formula & space group & case & method & remark & result & expt. \\
\hline
Hf$_8$C$_5$ & R$\bar{3}$m & cell parameters taken from Ti$_8$C$_5$ & PBEsol+SOC & - & mean density of states in a window of roughly ±0.4 eV centred on E$_F$ 0.384 states/eV per atom & - \\
Ca$_5$Si$_3$ & I4/mcm & cell parameters taken from La$_5$Si$_3$ & PBEsol & - & mean density of states in a window of roughly ±0.4 eV centred on E$_F$ 0.435 states/eV per atom & - \\
ordered Hf$_{0.5}$Zr$_{0.5}$GeS$_4$ & P422 & - & PBEsol & - & mean density of states in a window of roughly ±0.4 eV centred on E$_F$ 0.098 states/eV per atom & - \\
WSn$_3$Se$_8$ & P$\bar{3}$m1 & - & LDA & - & mean density of states in a window of roughly ±0.4 eV centred on E$_F$ 0.320 states/eV per atom & - \\
VPt3S8 & P2/m & on the lattice of VPt3Se8 & PBE & - & mean density of states in a window of roughly ±0.4 eV centred on E$_F$ 0.381 states/eV per atom; DOS spin polarization near E$_F$ 60.00 %; largest local spin magnetic moment μ$_{spin}$ 1.342 Bohr magnetons & - \\
HfVTi$_2$O$_8$ & Cmm2 & +1% biaxial strain parallel to (100), zero out-of-plane strain & PBEsol & doubtful: the average over energy may be far from the value at the Fermi level itself, and can even change the other way & mean density of states in a window of roughly ±0.4 eV centred on E$_F$ 0.282 states/eV per atom & - \\
VAsBr & Cmmm & under an applied pressure of 4 GPa & r2SCAN & - & mean density of states in a window of roughly ±0.4 eV centred on E$_F$ 0.487 states/eV per atom; DOS spin polarization near E$_F$ 10.34 %; largest local spin magnetic moment μ$_{spin}$ 1.858 Bohr magnetons & - \\
Ce (cerium) & P6$_3$/mmc & - & LDA & - & mean density of states in a window of roughly ±0.4 eV centred on E$_F$ 2.688 states/eV per atom; total energy with respect to the face-centered cubic phase 70.16 meV atom⁻¹ & - \\
HfTaV$_4$N$_6$ & P3m1 & under biaxial strain of -0.8% in the (10$\bar{1}$0) plane & LDA & - & mean density of states in a window of roughly ±0.4 eV centred on E$_F$ 0.665 states/eV per atom; strain energy per atom 2.103 meV atom⁻¹; direction-averaged in-plane stress σ$_{ip}$ (positive for tension) -4.518 GPa & - \\
Al$_{13}$Os$_4$ & C2/m & +1.5% [100] uniaxial strain & PBE & - & mean density of states in a window of roughly ±0.4 eV centred on E$_F$ 0.249 states/eV per atom; strain energy per atom 2.249 meV atom⁻¹; uniaxial stress σ (positive in tension) 3.031 GPa & - \\
Y$_5$Ni$_2$Bi & I4/mcm & - & PBE & doubtful: the average over energy may be far from the value at the Fermi level itself, and can even change the other way & mean density of states in a window of roughly ±0.4 eV centred on E$_F$ 1.028 states/eV per atom & - \\
TaZrGe2O8 & Pmm2 & - & PBE+D3(BJ) & doubtful & mean density of states in a window of roughly ±0.4 eV centred on E$_F$ 0.171 states/eV per atom & - \\
Pb3PSb & P2 & P2 order & rSCAN & - & mean density of states in a window of roughly ±0.4 eV centred on E$_F$ 0.339 states/eV per atom & - \\
ordered W$_{0.125}$Mo$_{0.875}$N & P3m1 & under biaxial strain of -4.5% in the (0001) plane & AM05 & - & mean density of states in a window of roughly ±0.4 eV centred on E$_F$ 0.505 states/eV per atom & - \\
TiMoSi$_4$ & P2/c & - & PBEsol & - & mean density of states in a window of roughly ±0.4 eV centred on E$_F$ 0.400 states/eV per atom & - \\
TaCrN$_2$ & P3m1 & spin-restricted & SCAN & - & mean density of states in a window of roughly ±0.4 eV centred on E$_F$ 0.560 states/eV per atom & - \\
Hf$_2$MoNbO$_8$ & Amm2 & - & PW91 & - & mean density of states in a window of roughly ±0.4 eV centred on E$_F$ 0.308 states/eV per atom; DOS spin polarization near E$_F$ -27.75 %; largest local spin magnetic moment μ$_{spin}$ 1.373 Bohr magnetons & - \\
ScMn$_4$Al$_8$ & I4/mmm & +1.5% [100] uniaxial strain & r2SCAN & - & mean density of states in a window of roughly ±0.4 eV centred on E$_F$ 0.563 states/eV per atom & - \\
orthorhombic Ni$_4$B$_3$ & - & -3% biaxial strain parallel to (001), zero out-of-plane strain & r2SCAN & - & mean density of states in a window of roughly ±0.4 eV centred on E$_F$ 0.306 states/eV per atom; strain energy per atom 31.61 meV atom⁻¹; direction-averaged in-plane stress σ$_{ip}$ (positive for tension) -22.09 GPa & - \\
ordered VTa$_{0.5}$Nb$_{0.5}$O$_4$ & Imm2 & spin-restricted & PBE & - & mean density of states in a window of roughly ±0.4 eV centred on E$_F$ 0.552 states/eV per atom & - \\
HfWTi$_2$O$_8$ & Pm & under biaxial strain of -0.5% in the (001) plane & PBE & doubtful & mean density of states in a window of roughly ±0.4 eV centred on E$_F$ 0.412 states/eV per atom & - \\
YFe$_2$ & P6$_3$/mmc & FM ordering & PBE & - & mean density of states in a window of roughly ±0.4 eV centred on E$_F$ 1.047 states/eV per atom; DOS spin polarization near E$_F$ -18.88 %; largest local spin magnetic moment μ$_{spin}$ 1.752 Bohr magnetons & YFe2 (cubic, Fd-3m): ordered moment 1.77 μB (for Fe, from net magnetization and neutron Y moment) \\
Ti$_2$TaAlC$_2$ & P6$_3$/mmc & - & r2SCAN & - & mean density of states in a window of roughly ±0.4 eV centred on E$_F$ 0.328 states/eV per atom & - \\
Sc5Al2P7 & C2/m & - & r2SCAN & - & mean density of states in a window of roughly ±0.4 eV centred on E$_F$ 0.110 states/eV per atom & - \\
TiWMo2Se6Te2 & Cm & +0.5% (100) biaxial strain & PBE+D3(BJ) & - & mean density of states in a window of roughly ±0.4 eV centred on E$_F$ 0.366 states/eV per atom; strain energy per atom 0.468 meV atom⁻¹; direction-averaged in-plane stress σ$_{ip}$ (positive for tension) 0.840 GPa & - \\
ordered NiSi$_{0.25}$Ge$_{0.75}$ & Pmn2$_1$ & -1.5% [001] uniaxial strain & PBEsol & - & mean density of states in a window of roughly ±0.4 eV centred on E$_F$ 0.288 states/eV per atom; uniaxial stress σ (positive in tension) -1.919 GPa & - \\
La$_5$Pb$_3$ & P6$_3$/mcm & - & PBE & - & mean density of states in a window of roughly ±0.4 eV centred on E$_F$ 1.091 states/eV per atom & - \\
WS$_2$ (tungsten disulfide) & Pa$\bar{3}$ & under an applied pressure of 1 GPa & LAK & - & mean density of states in a window of roughly ±0.4 eV centred on E$_F$ 1.006 states/eV per atom & - \\
Ti3Mo3Al2C4 & P3m1 & - & PBE & - & mean density of states in a window of roughly ±0.4 eV centred on E$_F$ 0.433 states/eV per atom & - \\
Ta$_3$Nb$_2$VN$_6$ & P$\bar{6}$ & +1% [0001] uniaxial strain & RPBE & - & mean density of states in a window of roughly ±0.4 eV centred on E$_F$ 0.174 states/eV per atom & - \\
Cu2CoAl & P-3m1 & - & PBEsol & - & mean density of states in a window of roughly ±0.4 eV centred on E$_F$ 0.710 states/eV per atom; largest local spin magnetic moment μ$_{spin}$ 1.702 Bohr magnetons & - \\
MnFe$_2$CoNi$_8$ & P4mm & - & PBE & - & mean density of states in a window of roughly ±0.4 eV centred on E$_F$ 0.844 states/eV per atom; DOS spin polarization near E$_F$ -36.05 %; largest local spin magnetic moment μ$_{spin}$ 3.201 Bohr magnetons & - \\